- GaN(0001) with 5.7 × 10¹⁴ HCl/cm² adsorbed on an initial termination of 75% Ga–OH and 25% Ga–H2O, surface unit cell of 1.05 nm²: r2SCAN+rVV10 (remark: a rebuilt layer, which a real surface needn't reach; from a provisional projection; the polar slab has an unscreened field; the starting surface has a lower form) back-bond strength as mean ICOHP before modification, N–Ga bonds that stay intact at surface N bonding to 1 added H -5.77 eV, ⟨ICOHP⟩ of intact N–Ga backbonds, after modification, surface N with 1 added H -5.75 eV